At the harmonic transition-state theory on rev-vdW-DF2 level, the reaction AlHF* → AlH* + F* on Al/Ni-terminated NiAl(110) (remark: this method missed its lab check on barriers) shows a log10 kf(200 °C) in s⁻¹ of 4.5, a log10 kf(300 °C) in s⁻¹ of 5.9, a log10 kf(400 °C) in s⁻¹ of 6.9 and a common logarithm of the rate constant of the back reaction in s⁻¹ per site, at 300 °C and unit coverages of 12.7.
According to rev-vdW-DF2, an ordered monolayer of the thiol C2H6S (R-SH → RS* + ½ H2, R = ethyl) on clean Mo(110) single-crystal surface (4.77 molecules per nm², 1 per cell) (remark: this kind of calculation missed its lab check) has an adlayer thickness from the outermost atom of the uncoated surface to that of the adsorbates, disregarding hydrogen of 3.9 Å.
According to scalar-relativistic PBE0, an isolated pair of neutral Be and Fe atoms (lowest electronic state found, relative to the separate atoms) (remark: not checked against measurements) has a pair interaction energy at an interatomic distance of 0.1 Å of 7557.3 eV, a pair interaction energy at an interatomic distance of 0.125 Å of 5293.7 eV, a pair interaction energy at an interatomic distance of 0.15 Å of 3886.7 eV, a pair interaction energy at an interatomic distance of 0.2 Å of 2261.1 eV, a pair interaction energy at an interatomic distance of 0.25 Å of 1398.4 eV and a pair interaction energy at an interatomic distance of 0.3 Å of 908.6 eV.
At the hybrid DFT (HSE06) level, interstitial Au in zinc-blende AlAs (F-43m) (remark: a lower state may be missing; spin-orbit coupling matters here, and is left out; less sure for a partly filled d or f shell; a charge may not be stable; this method missed its lab check) shows a charge-state transition level (+/0) referenced to the VBM of 1.64 eV, a donor ionization energy (+/0) of 0.45 eV, an acceptor ionization energy (0/-) of 1.74 eV and a charge-state transition level (0/-) under the CBM of 0.35 eV.
According to ωB97M-V//ωB97X-D3(BJ), the homogeneous gas reaction in which Pt(CH3)2(CO)2 and BH3 swap ligands to yield PtH(CH3)(CO)2 and BH2CH3 has an Eckart transmission coefficient for the highest-energy transition state at 100 °C of 1, an Eckart transmission coefficient for the highest-energy transition state at 200 °C of 1, an Eckart transmission coefficient for the highest-energy transition state at 300 °C of 1 and an Eckart transmission coefficient for the highest-energy transition state at 400 °C of 1.
According to rev-vdW-DF2//r2SCAN+rVV10, the reaction MoCl5 → MoCl4* + Cl* at a full inhibitor layer of trimethoxy(propyl)silane (bound by Si(nPr)(OMe)3 + H* → SiC5H13O2* + CH4O; 2.0 per nm²) on amorphous TiO2 with 4.1×10¹⁴ OH/cm² (1.46 nm² cell) (remark: not checked against measurements; one patch of a glass that a learned potential made) has a reaction energy from the separated reactants to the adsorbed products of -1.19 eV.
According to r2SCAN+rVV10//rev-vdW-DF2, the reaction Al(C2H5)2Cl* → Al(C2H5)2* + Cl* on Al/Ir-terminated IrAl(110) (remark: the same calculation in rev-vdW-DF2 missed its lab check) has an activation energy (Ea) relative to the adsorbed reactant state of 0.19 eV and a TS energy vs. gas-phase reactant of -2.22 eV.
According to ωB97M-V//ωB97X-D3(BJ), gaseous BBr3(CO) (name: tribromo(carbonyl)boron) has a Br 4p contribution to the hole orbital after ionisation without geometry relaxation of 100 % and a √⟨r²⟩ of the orbital emptied upon vertical ionization of 2.3 Å.
At the r2SCAN-D4//ωB97X-D3(BJ) level, a gas-phase ligand-exchange intermediate (reactants MoCl4 + AlH3, products MoHCl3 + AlH2Cl) (triplet, with both the old and the new bonds) (remark: not checked against measurements) shows a relative enthalpy at 298 K (vs. separated reactants) of -115.6 kJ mol⁻¹.
At the RPBE//r2SCAN+rVV10 level, the reaction O-H* + Sn(NMe2)4 → O-Sn(NMe2)3* + HNMe2 (first ligand exchange) on hydroxylated wurtzite ZnO(0001) (5.6 bridging OH nm⁻²) (1.08 nm² cell) (remark: r2SCAN+rVV10 missed its lab check on barriers; the polar slab has an unscreened field) shows an activation energy with respect to the adsorbed reactant of 0.06 eV, an apparent activation energy (TS relative to the separated reactants) of 0.49 eV, an energy barrier of the reverse surface reaction, from adsorbed products of 0.24 eV and a maximum uphill energy along the full pathway through desorption, from any state to any later one of 0.49 eV.
According to harmonic transition-state theory on rev-vdW-DF2, *NH3 + *I → *NH2 + *HI on Ir(111) (remark: this method missed its lab check on barriers; no saddle, and the path may rise further) has a 200 °C forward rate constant per site at unit coverages, log10(k/s⁻¹) of -13.3, a 300 °C forward rate constant per site at unit coverages, log10(k/s⁻¹) of -8.5, a 400 °C forward rate constant per site at unit coverages, log10(k/s⁻¹) of -5.1 and a common logarithm of the rate constant of the back reaction in s⁻¹ per site, at 300 °C and unit coverages of 8.6.
At the RPBE + transition-state theory with r2SCAN vibrations level, the Si vacancy on Ni/Si-terminated fluorite NiSi2(331) (ideal cut, lowest-energy termination) (remark: the same calculation in r2SCAN missed its lab check on pure metals' adatoms; which defect holds an off-stoichiometry is unsure; this ideal face wouldn't be stable in equilibrium) shows a lg(δD) for surface mass transport parallel to [-110], δD in cm³/s, T = 100 °C, stoichiometric crystal of -31.5, a lg(δD) for surface mass transport parallel to [-110], δD in cm³/s, T = 300 °C, stoichiometric crystal of -23.5 and a lg(δD) for surface mass transport parallel to [-110], δD in cm³/s, T = 400 °C, stoichiometric crystal of -21.4.
At the rev-vdW-DF2 on r2SCAN+rVV10 geometries level, lone Mo atom on a substrate-free pristine InSe single layer (remark: the same calculation in r2SCAN+rVV10 missed its lab check; the top is a crossing of two electronic states; the highest hop lies on one face, not in the crossing) shows a saddle-point energy for passing through, measured from the free-atom limit of -1.18 eV.
At the LC-ωPBE-D3(BJ)/SMD//B3LYP-D4 with no outer waters and a literature proton hydration energy level, the complexation of [TiOCl2(H2O)3] by Cl⁻ in water that consumes H⁺ and yields [TiCl3(OH)(H2O)2] plus H2O (remark: not checked against measurements, and ωB97M-V/SMD's mean absolute error on binding constants is 8.1 log units; a structure keeps a stray imaginary mode) shows a log K at 25 °C of 3.6.
According to r2SCAN molecular dynamics, a recoiling Ge atom in germanium (Fd-3m) (bonded to 4 Ge, 144-atom cell at 0 K, kicked along [-1 -0.52 -0.09], 43° from pointing at a bonded neighbour, on a line that passes 1.2 Å from the Ge atom 3.8 Å ahead, one trajectory after a recoil of 17.2 eV) has a potential energy relative to the perfect crystal at 6.33 fs of 0.99 eV, a potential energy relative to the perfect crystal at 8.05 fs of 1.55 eV, a potential energy relative to the perfect crystal at 11.58 fs of 2.89 eV, a potential energy relative to the perfect crystal at 19.24 fs of 4.90 eV, a potential energy relative to the perfect crystal at 27.63 fs of 4.90 eV and a potential energy relative to the perfect crystal at 41.17 fs of 6.96 eV.
According to RPBE//r2SCAN+rVV10, the reaction O-H* + ZnMe2 → O-ZnMe* + CH4 (first ligand exchange) on hydroxylated cubic bixbyite In2O3(111) with 3.4 bridging OH groups per nm² (1.78 nm² cell) (remark: r2SCAN+rVV10 missed its lab check on barriers) has a reaction barrier starting from an intermediate, E_act of 0.83 eV, an apparent activation energy (TS relative to the separated reactants) of 0.92 eV, an energy barrier of the reverse surface reaction, from adsorbed products of 0.92 eV and a maximum uphill energy along the full pathway through desorption, from any state to any later one of 0.93 eV.
According to PBEsol ΔSCF on r2SCAN+rVV10 geometries, a C atom (in C10H14IrO4; bonded to 3 H and C; one of 4 alike) of the adsorbed product of the step O-H* + Ir(acac)3 → O-Ir(acac)2* + Hacac on hydroxylated α-Al2O3 (0001) facet with bridge-bonded OH at a surface concentration of 15.3/nm² (coverage 0.73 per nm²) (remark: not checked against measurements; the product may have lower forms) has a core-level C 1s binding-energy shift (relative to C bonded to 3 H and C in gaseous Ir(acac)3) of -1.09 eV.
At the rev-vdW-DF2//r2SCAN+rVV10 level, the reaction Hf* + 4 F* + pyridine(g) → Hf vacancy + HfF4(py)(g) (py = pyridine) at a top Hf atom (originally bonded to 5 F and 1 O) on amorphous HfO2 with 6.7 F per nm² (1.19 nm² cell) (remark: not checked against measurements; one patch of a glass that a learned potential made; the surface is metastable, as it has a lower form) shows an overall reaction energy, normalised to the number of atoms removed of 2.35 eV.
At the hybrid DFT (HSE06) level, F interstitial defect in amorphous InGaZnO4, cooling rate = 270 K/ps (at a site where it rests at charge -1 as a fluoride ion, with F bonded to Zn at 2.04 Å, In at 2.15 Å, Fermi level at the conduction band minimum, against ½F2) (remark: a learned potential made the glass; not checked against measurements; one site in one model) shows a defect formation energy, q = -1 of -3.54 eV.
At the transition-state theory on rev-vdW-DF2//r2SCAN+rVV10 level, the reaction Cl* + H* → HCl(g) (recombinative desorption) at two bonded surface atoms (Ge-Cl and Sn-H) on otherwise H-terminated Ge(110) (1.36 nm² cell) (remark: r2SCAN+rVV10 missed its lab check on barriers) shows a log₁₀ of the first-order rate constant for barrier crossing at 300 °C, in s⁻¹ of 0.5, a log₁₀ of the first-order rate constant for barrier crossing at 400 °C, in s⁻¹ of 2.4 and a log₁₀ of the first-order rate constant for barrier crossing at 500 °C, in s⁻¹ of 3.8.
According to rev-vdW-DF2, Al(N(CH3)2)(acac) adsorbed on Al/Rh-terminated RhAl(110) (acac: acetylacetonate) has an adsorbate Al–N bond length of 1.93 Å and an adsorbate C–N bond length of 1.48 Å.
According to DFT (r2SCAN), the 12 O atoms (those within 4 Å of the defect) at an O vacancy (charge 0; the missing O was bonded to 3 Ga; nearest metals Ga at 1.6 Å, Ga at 1.8 Å, Ga at 2.4 Å, Zn at 2.7 Å and Ga at 3.5 Å) in amorphous InGaZnO_x (In/Ga/Zn molar ratio 1/2/1) (remark: not checked against measurements; a learned potential made the glass) has a site-averaged initial-state O 1s CLBE shift relative to the same sites without the defect of 0.18 eV.
According to harmonic transition-state theory on r2SCAN+rVV10//rev-vdW-DF2, the reaction SiHN(C(CH3)(NCH(CH3)2))(CH(CH3)2)* → SiN(C(CH3)(NCH(CH3)2))(CH(CH3)2)* + H* on Cu(111) (remark: the same calculation in rev-vdW-DF2 missed its lab check on barriers) has a log10 kf(200 °C) in s⁻¹ of 10.5, a log10 kf(300 °C) in s⁻¹ of 11.0, a log10 kf(400 °C) in s⁻¹ of 11.4 and a common logarithm of the rate constant of the back reaction in s⁻¹ per site, at 300 °C and unit coverages of 8.8.
At the rev-vdW-DF2 level, Ni3Al4 (Ia-3d) shows a minimum Al-Al distance of 2.646 Å, a shortest Al-Ni interatomic distance of 2.442 Å and a minimum Ni-Ni distance of 2.779 Å.